{"formula": "Pt3Ni3Cd2", "sg": "Pmmm", "xc": "SevenNet-0 (machine-learned potential)", "heat of formation [eV per atom]": -0.06}
{"formula": "PtNi₂Si₄", "sg": "R3̄m, no. 166", "xc": "SCAN+rVV10", "heat of formation [eV per atom]": -0.55}
{"formula": "TaPt2S2Se4", "sg": "P3m1", "xc": "r2SCAN+D3(BJ)", "heat of formation [eV per atom]": -0.63}
{"formula": "ordered Cd₀.₄Hg₀.₆Te", "sg": "I4̄m2, no. 119", "xc": "GGA-PBEsol", "heat of formation [eV per atom]": -0.23}
{"formula": "Li₄Co₃IrTe₈", "sg": "R3̄m, no. 166", "xc": "r²SCAN", "heat of formation [eV per atom]": -0.33}
{"formula": "RbFeCl3", "sg": "Pm-3m", "xc": "GGA-PBEsol", "heat of formation [eV per atom]": -1.23}
{"formula": "In8As3Sb5", "sg": "R3m", "xc": "MACE-MPA-0 (machine-learned potential)", "heat of formation [eV per atom]": -0.15}
{"formula": "Ag₃CuSe₂", "sg": "R32, no. 155", "xc": "r2SCAN-L", "remark": "doubtful: it includes the strain energy of another functional's geometry", "heat of formation [eV per atom]": -0.10}
{"formula": "Rb₂ZnF₂I₂", "sg": "I4/mmm, no. 139", "xc": "GGA-PBEsol", "heat of formation [eV per atom]": -1.84}
{"formula": "SnTe₂", "sg": "P2₁/c, no. 14", "xc": "MACE-MPA-0 (machine-learned potential)", "remark": "doubtful: it includes the strain energy of another functional's geometry", "heat of formation [eV per atom]": -0.12}
{"formula": "FeGe₂SeTe₂", "sg": "Immm, no. 71", "xc": "optB88-vdW", "remark": "not the ground state; doubtful: it includes the strain energy of another functional's geometry", "heat of formation [eV per atom]": 0.05}
{"formula": "Ca₃Au₂Zn₂Sb₄", "sg": "P3̄m1, no. 164", "xc": "MACE-MPA-0 (machine-learned potential)", "heat of formation [eV per atom]": -0.65}
{"formula": "Pb2CdSnTe4", "sg": "Cccm", "xc": "BEEF-vdW", "remark": "doubtful: it includes the strain energy of another functional's geometry", "heat of formation [eV per atom]": -0.34}
{"formula": "AgAuNiIn", "sg": "P3m1, no. 156", "xc": "RPA@r2SCAN", "remark": "doubtful: it includes the strain energy of another functional's geometry", "heat of formation [eV per atom]": 0.11}
{"formula": "MgCuZn₄O₆", "sg": "P3, no. 143", "xc": "GGA-PBEsol", "heat of formation [eV per atom]": -1.48}
{"formula": "SrCF", "sg": "C2/m, no. 12", "xc": "HSE", "heat of formation [eV per atom]": -2.06}